Calculated properties

Calculations on the first transition state in the aqueous cleavage of the Si-N bond of Si(OH)3-NHSiH3 (a cluster model of silicon nitride) by HF (4 further explicit waters, etchant at 1 mol/L, associative path; at this point: Si-F forms) with ωB97M-V/SMD//B3LYP-D4 yield a Si-N Wiberg bond order (bond to the leaving group) of 0.51, an intrinsic atomic orbital charge on the central Si of 1.88 e, an intrinsic atomic orbital charge on the leaving N of -0.94 e and a Si-F Wiberg bond order (forming bond) of 0.16.
Calculations on the initial TS of Si-N bond breaking in Si(NHSiH3)(NH2)2-NH2 (silicon nitride cluster model) by HF2⁻ in the presence of NH4⁺ in aqueous solution (3 further explicit waters, etchant at 1 mol/L, its parts already together, associative path; at this point: Si-F forms) with ωB97M-V/SMD//B3LYP-D4 yield a Si-N Wiberg bond order (bond to the leaving group) of 0.54, an intrinsic atomic orbital charge on the central Si of 1.75 e, an intrinsic atomic orbital charge on the leaving N of -0.78 e and a Si-F Wiberg bond order (forming bond) of 0.13.
With ωB97M-V/SMD//B3LYP-D4, we obtain for the intermediate formed in water when H2F3⁻ cleaves the Si-N bond of Si(OH)3-NHSi(OH)3 (cluster model of Si3N4) (3 further explicit waters, etchant at 1 mol/L, associative path; at this point: adduct) a Si-N Wiberg bond order (bond to the leaving group) of 0.39, an intrinsic atomic orbital charge on the central Si of 1.90 e, an intrinsic atomic orbital charge on the leaving N of -0.96 e and a Si-F Wiberg bond order (new bond) of 0.52.
Calculations on the first transition state in the aqueous cleavage of the Si-N bond of SiF2-NH in the ring SiF2NH(SiH2NH) (a cluster model of silicon nitride) by water (helped by H3PO4) (3 further explicit waters, etchant at 1 mol/L, associative path; at this point: Si-O forms) with ωB97M-V/SMD//B3LYP-D4 yield a Si-N Wiberg bond order (bond to the leaving group) of 0.75, an intrinsic atomic orbital charge on the central Si of 1.90 e, an intrinsic atomic orbital charge on the leaving N of -1.21 e and a Si-O Wiberg bond order (forming bond) of 0.19.
With ωB97M-V/SMD//B3LYP-D4, we obtain for TS3 (aq.) of Si-N bond hydrolysis in cluster SiF3-NHCH3 modelling SiCN, water attack assisted by H3PO4 (3 further explicit waters, etchant at 1 mol/L, associative path; at this point: Si-O forms) a Si-N Wiberg bond order (bond to the leaving group) of 0.48, an intrinsic atomic orbital charge on the central Si of 1.99 e, an intrinsic atomic orbital charge on the leaving N of -0.63 e and a Si-O Wiberg bond order (forming bond) of 0.07.
Calculations on the second intermediate along the pathway by which H3PO4 breaks the Si–N bond of SiF3-NHBH2 (a cluster representing SiBN) in water (3 further explicit waters, etchant at 1 mol/L, associative path; at this point: adduct) with ωB97M-V/SMD//B3LYP-D4 yield a Si-N Wiberg bond order (bond to the leaving group) of 0.36, an intrinsic atomic orbital charge on the central Si of 2.04 e, an intrinsic atomic orbital charge on the leaving N of -0.83 e and a Si-O Wiberg bond order (new bond) of 0.67.
Calculations on the second transition state in the aqueous cleavage of the Si-N bond of Si(NHSiH3)2(NH2)-NHSiH3 (a cluster model of silicon nitride) by H3PO4 with H3O⁺ (3 further explicit waters, etchant at 1 mol/L, its parts already together, associative path; at this point: H transfer) with ωB97M-V/SMD//B3LYP-D4 yield a Si-N Wiberg bond order (bond to the leaving group) of 0.63, an intrinsic atomic orbital charge on the central Si of 1.71 e and an intrinsic atomic orbital charge on the leaving N of -1.08 e.
With ωB97M-V/SMD//B3LYP-D4, we obtain for the second transition state in the aqueous cleavage of the Si-N bond of SiF3-N(CH3)2 (a cluster model of SiCN) by HF with H3O⁺ (3 further explicit waters, etchant at 1 mol/L, its parts already together, associative path; at this point: Si-O forms) a Si-N Wiberg bond order (bond to the leaving group) of 0.47, an intrinsic atomic orbital charge on the central Si of 2.03 e, an intrinsic atomic orbital charge on the leaving N of -0.48 e and a Si-O Wiberg bond order (forming bond) of 0.07.
Calculations on the fifth transition state in the aqueous cleavage of the Si-N bond of Si(NH2)F2-N(SiH3)2 (a cluster model of silicon nitride) by HF with HCl (3 further explicit waters, etchant at 1 mol/L, its parts already together, associative path; at this point: Si-N breaks) with ωB97M-V/SMD//B3LYP-D4 (remark: a structure keeps a stray imaginary mode) yield a Si-N Wiberg bond order (bond to the leaving group) of 0.09, an intrinsic atomic orbital charge on the central Si of 1.99 e and an intrinsic atomic orbital charge on the leaving N of -1.16 e.